First-principles data

NbV2 (Fd-3m), neutral Nb-on-V antisite, 24-atom cell by PBEsol => density of states within about 0.4 eV of the Fermi level 1.156 states/eV per atom
NbTiSi (#46) by PBEsol => density of states within about 0.4 eV of the Fermi level 0.646 states/eV per atom, energy of mixing from Ti2Si and Nb2Si in the I4/mcm structure -25.45 meV/atom
LaPtSn2 (P21/m), K substituting for La (15-fold site), 1 in 8 by r2SCAN+SOC => density of states within about 0.4 eV of the Fermi level 0.357 states/eV per atom
Zr3CN (#44) by AM05 => density of states within about 0.4 eV of the Fermi level 0.435 states/eV per atom
GaZn2AuBa (#107), Hf on the Ba site (Hf_Ba), 1 in 5 by HSE06 => density of states within about 0.4 eV of the Fermi level 0.385 states/eV per atom
D022 Al3V by HSE06 (remark: doubtful: the average over energy may be far from the value at the Fermi level itself, and can even change the other way) => density of states within about 0.4 eV of the Fermi level 0.195 states/eV per atom
Pt3Ti4ZrSi8 (#6), Co on the Pt site (Co_Pt) (site 2 of 3), 1 in 6 by r2SCAN+rVV10 => density of states within about 0.4 eV of the Fermi level 0.524 states/eV per atom
MnCuGa (P-62m), Ge substituting for Ga, 1 in 9 by PBEsol => density of states within about 0.4 eV of the Fermi level 0.578 states/eV per atom, spin polarisation near the Fermi level -37.80 %, largest spin moment on one atom 2.965 μB
Nb3B2 (#127), Cd on the Nb site (Cd_Nb) (12-fold site), 1 in 18 by HSE06 => density of states within about 0.4 eV of the Fermi level 0.254 states/eV per atom
AuNi4La (#187), neutral La vacancy (V_La), 36-atom cell by optB88-vdW (remark: doubtful: the average over energy may be far from the value at the Fermi level itself, and can even change the other way) => density of states within about 0.4 eV of the Fermi level 1.154 states/eV per atom
LaZnGa3 (P-1), neutral Ga vacancy (5-fold site), 30-atom cell by OFR2 => density of states within about 0.4 eV of the Fermi level 0.364 states/eV per atom
W3NbS5Se3 (#156), neutral Nb-on-W antisite (Nb_W) (site 3 of 3), 36-atom cell by HSE06+D3(BJ) => density of states within about 0.4 eV of the Fermi level 0.227 states/eV per atom
MoW4Ta (#164), neutral W vacancy (V_W) (next to 3 Ta and 5 W), 36-atom cell by r2SCAN => density of states within about 0.4 eV of the Fermi level 0.453 states/eV per atom
AlAg5La6 (#65) by optPBE-vdW => density of states within about 0.4 eV of the Fermi level 1.069 states/eV per atom
SnSi4C2Ge3 (#8) by TASK => density of states within about 0.4 eV of the Fermi level 0.118 states/eV per atom
Pt5Se8Te2 (#156), As on the Se site (As_Se) (site 5 of 8), 1 in 24 by r2SCAN+D3(BJ)+SOC => density of states within about 0.4 eV of the Fermi level 0.266 states/eV per atom
MoWTa2N4 (#156), As on the N site (As_N) (next to 6 Ta), 1 in 16 by PBEsol => density of states within about 0.4 eV of the Fermi level 0.309 states/eV per atom
IrCo3Ag4Te8 (#166) by r2SCAN => density of states within about 0.4 eV of the Fermi level 0.277 states/eV per atom
Au4Ag7 (P-6m2) by PBEsol => density of states within about 0.4 eV of the Fermi level 0.277 states/eV per atom
Pt2S3Te (P1) by r2SCAN => density of states within about 0.4 eV of the Fermi level 0.177 states/eV per atom
Mo5Si3 (C2/c), Ga substituting for Si (next to 8 Mo and 2 Si), 1 in 12 by r2SCAN => density of states within about 0.4 eV of the Fermi level 0.598 states/eV per atom
TmC3O6H3 (#160) by r2SCAN => density of states within about 0.4 eV of the Fermi level 0.242 states/eV per atom, spin polarisation near the Fermi level -99.84 %, largest spin moment on one atom 1.937 μB
Y2Ge2Bi (#127), neutral Y-on-Bi antisite (Y_Bi), 30-atom cell by r2SCAN+rVV10+SOC => density of states within about 0.4 eV of the Fermi level 0.467 states/eV per atom
HfAu4Hg (C2/m) by AM05 => density of states within about 0.4 eV of the Fermi level 0.325 states/eV per atom